Calculated properties

| compound | space group | functional | frequency of the lowest Γ-point optical mode (negative values denote imaginary frequencies) [cm^-1] |
|---|---|---|---|
| GaAlS3 | C2/m, no. 12 | GGA-PBEsol | -56.01 |
| GaBP2 | P3m1 | GGA-PBE | 120.0 |
| Al3P2As | P3m1, no. 156 | PET-OMat-S (machine-learned potential) | 74.93 |
| PtNi2CuAl6 | P3m1, no. 156 | EAM (force field) | 41.32 |